{"compound": "MnRuBi4", "space_group": "P2/m", "method": "PBEsol+DMFT", "remark": "not the ground state", "largest local d moment surviving at long times in the paramagnet [μ_B]": 2.874, "max. instantaneous d moment [μ_B]": 3.155}
{"compound": "CuAl2-type Ta2Ni", "space_group": "I4/mcm", "method": "PBEsol+DMFT", "largest local d moment surviving at long times in the paramagnet [μ_B]": 0.050, "max. instantaneous d moment [μ_B]": 1.083, "quasiparticle mass enhancement": 1.052}
{"compound": "K2MoCl4Br2", "space_group": "I4/mmm", "method": "PBEsol+DMFT", "largest local d moment surviving at long times in the paramagnet [μ_B]": 1.871, "max. instantaneous d moment [μ_B]": 2.288}
{"compound": "V4I3Br5", "space_group": "Cm", "method": "PBEsol+DMFT", "remark": "not the ground state", "largest local d moment surviving at long times in the paramagnet [μ_B]": 3.005, "max. instantaneous d moment [μ_B]": 3.095}
{"compound": "MnPt8", "space_group": "I4/mmm", "system": "+6.75% shear strain between [100] and [001]", "method": "PBEsol+DMFT", "largest local d moment surviving at long times in the paramagnet [μ_B]": 3.956, "max. instantaneous d moment [μ_B]": 4.063}
{"compound": "HfZrNiSi3", "space_group": "Amm2", "method": "PBEsol+DMFT", "largest local d moment surviving at long times in the paramagnet [μ_B]": 0.074, "max. instantaneous d moment [μ_B]": 1.025, "quasiparticle mass enhancement": 1.097}
{"compound": "TaNb3CN3", "space_group": "P4mm", "method": "PBEsol+DMFT", "largest local d moment surviving at long times in the paramagnet [μ_B]": 0.096, "max. instantaneous d moment [μ_B]": 1.633, "quasiparticle mass enhancement": 1.071}
{"compound": "L12 TiPt3", "method": "PBEsol+DMFT", "largest local d moment surviving at long times in the paramagnet [μ_B]": 0.102, "max. instantaneous d moment [μ_B]": 1.554, "quasiparticle mass enhancement": 1.087}